Q: What does r²SCAN give for a Sn-for-Ir substitution (12-fold site) in Ir3Si (I4/mcm) (1 out of 24)?
A: The density of states within about 0.4 eV of the Fermi level is 0.467 states/eV per atom.

Task: estimate the BEEF-vdW result for a Ge-for-Co substitution in B2 CoAl (Pm-3m) (1 out of 16) (remark: doubtful).
Answer: substitution energy 2.77 eV

Task: estimate the DFT-LDA result for the neutral Cu interstitial in ordered In0.125Ga0.75Al0.125N (F-43m) (pure-element reservoirs, 32-atom supercell) (remark: doubtful: it includes the strain energy of another functional's geometry).
Answer: defect formation energy 4.37 eV

Task: estimate the r²SCAN result for a (001) slab of NiCuAl (Cmcm) (9.5 Å slab).
Answer: work function 4.77 eV